First-principles data

We ran HSE06-D3//r2SCAN+rVV10 on ZnMe2 adsorbed on a free monolayer of MoS2 (molecular adsorbate, areal density 0.72 nm⁻²) (remark: not checked against measurements) and found that its adsorption energy (negative if bound) is -0.52 eV.
When the reaction O-H* + Hf(MeCp)2Me2 → O-Hf(MeCp)2Me* + CH4 (Hf(MeCp)2Me2 = dimethylbis(methylcyclopentadienyl)hafnium) at a full inhibitor layer of (dimethylamino)trimethylsilane (bound by SiMe3(NMe2) + H* → SiC3H9* + C2H7N; 2.5 per nm²), less one molecule per cell, on a-HfO2 (6.7 OH/nm²) (surface cell area 1.19 nm²) is calculated with optB88-vdW//r2SCAN+rVV10 (remark: not checked against measurements; one patch of a glass that a learned potential made), the saddle-point energy relative to the isolated reactants is 0.13 eV, the surface reaction barrier starting from the adsorbed state is 1.45 eV and the TS energy on the inhibited surface relative to that on the uninhibited surface, each at its best site is 0.72 eV.
When C at the Σ5 (210)[001] symmetric tilt grain boundary in fcc Cu (interstitial, 7.0 solute atoms per nm²) is calculated with PBEsol + Landauer transport (remark: the same calculation in r2SCAN missed its lab check on pure metals' clean boundaries), the change in specific resistance relative to the clean grain boundary is 0.489 fΩ m², the resistance-area product is 0.629 fΩ m², the mean electron reflection probability is 42.2 % and the areal Landauer conductance is 0.6703 ×10¹⁵ S/m².
When W substituting for Si at the (113) twin boundary in C54 TiSi2 (one solute atom per 0.72 nm², with a the shortest axis and c the longest) is calculated with r²SCAN (remark: not checked against measurements; the fracture surfaces are metastable), the Rice-Wang change in work of separation per solute atom, solute left in its as-cleaved position (negative if embrittling) is 1.03 eV, the change in ideal work of separation per area, solute remaining where cleavage leaves it is 0.23 J/m² and the energy to transfer the solute from a substitutional site in bulk TiSi2 to the free-surface site where cleavage leaves it is -0.78 eV.
We ran rev-vdW-DF2//r2SCAN+rVV10 on the reaction CH3* + H* → CH4(g) (recombinative desorption) at two bonded surface atoms (Ga-CH3 and As-H) on otherwise clean GaAs(111)A-2×2 (1.66 nm² supercell) (remark: not checked against measurements) and found that its ΔE_rxn (separated products) is -0.63 eV, its E_rxn, adsorbed final state, no desorption is -0.74 eV and its energy needed to release the adsorbed product into the gas phase is 0.11 eV.
We ran HSE06 on sulfur atom replacing selenium in a free-standing InSe monolayer (remark: such sites, shapes and spins missed their lab check) and found that its net spin polarization N_↑ − N_↓ in the 0 charge state is 0.0 μB, its nearest-neighbor distance of the S atom (to In) in the 0 charge state is 2.54 angstrom and its atomic charge of S by Bader partitioning, total charge 0 is -0.93 e.
We ran HSE06 ΔSCF on r2SCAN geometries on the B-P pair (BGe–PSi) in zinc blende SiGe (an ordered alloy, charge 0, atom: P with 1 B at 2.07 Å and 3 Ge at 2.43 to 2.44 Å, part of the defect) (remark: such values missed their lab check, which had only other elements; one k-point can split like atoms by about 0.3 eV) and found that its P 2p BE shift referenced to the phosphorus-on-germanium defect with charge +1 is -0.46 eV.
We ran r2SCAN with semicore states on an O atom (bonded to 3 In at 2.07 to 2.16 Å) in amorphous In-Ga-Zn-O (In:Ga:Zn = 4:1:1) (defect-free, melt-quenched sample 1) (remark: such values missed their lab check; a learned potential made the glass) and found that its ¹⁷O QCC (C_Q) is 2.42 MHz.
When ScRu3C [Pm-3m] is calculated with PBEsol + Boltzmann transport (remark: the same calculation in r2SCAN missed its lab check), the electron-phonon resistivity ρe-ph at T = 295 K is 17.1 μΩ·cm, the electron-phonon resistivity ρe-ph at T = 373 K is 22.7 μΩ·cm and the electron-phonon resistivity ρe-ph at T = 673 K is 42.7 μΩ·cm.
When a freestanding Hf0.5Zr0.5O2 membrane with (001) faces and 6 cation layers, derived from the polar oIII polymorph (Pca2_1) (polar axis along c, alternating Hf and Zr planes, 2 H2O adsorbed on each surface and 1 H⁺ transferred from the positive to the negative surface per 26 Å² cell) is calculated with HSE06 on r2SCAN+rVV10 geometries (remark: not checked against measurements; sensitive to the arrangement of H; the k-mesh can miss a band edge), the EA (bulk band edge, positive polar face) is 1.07 eV and the depth of the bulk conduction band minimum below the vacuum level of the negative polar face is 0.41 eV.
When the gas-phase dissociative ionization e⁻ + HfF(OH)3 → HfF(OH)2 + OH⁺ + 2 e⁻ is calculated with r2SCAN-D4//ωB97X-D3(BJ) (remark: not checked against measurements), the Eth (thermochemical, 0 K) is 18.55 eV.
We ran ωB97M-V//ωB97X-D3(BJ) on gaseous SnH(AsH3) (name: (arsine)hydridotin) (remark: not checked against measurements) and found that its IE_ad is 6.39 eV.
We ran optB88-vdW//rev-vdW-DF2 on the reaction AlH2I* → AlHI* + H* on Al-terminated θ-CuAl2(001) (remark: this method puts whole depositions too far uphill) and found that its ΔE_rxn (species adsorbed separately) is 0.14 eV.
When the dissociation of adsorbed NH2 into adsorbed NH and H on the Al/Ni-terminated NiAl(110) surface is calculated with harmonic transition-state theory on optB88-vdW//rev-vdW-DF2 (remark: the same calculation in rev-vdW-DF2 missed its lab check on barriers), the log10 of the forward rate constant in s⁻¹ at 200 °C is 3.9, the log10 of the forward rate constant in s⁻¹ at 300 °C is 5.5, the log10 of the forward rate constant in s⁻¹ at 400 °C is 6.6 and the log10 kb (s⁻¹ per site, unit coverages) at 300 °C is 3.3.
We ran PBE0-D3(BJ)//ωB97X-D3(BJ) on gaseous PdCl2 (name: palladium dichloride) (remark: not checked against measurements) and found that its ionisation energy (vertical) is 10.38 eV, its IE_ad is 10.34 eV, its electron affinity (vertical) is 3.78 eV, its electron affinity E(optimized neutral) − E(optimized anion) is 3.91 eV and its vertical detachment energy (VDE) of the anion is 4.16 eV.
When an interstitial Ga atom (Ga(i)) in 3C-silicon carbide [F-43m] (at the energy minimum of the migration path) is calculated with r²SCAN (remark: a rival form or path lies close; not checked against measurements), the relaxation volume for q = +3, EF at the VBM is 12.8 Å3 and the trace of the relaxation volume tensor for q = +3, EF at the CBM is 11.5 Å3.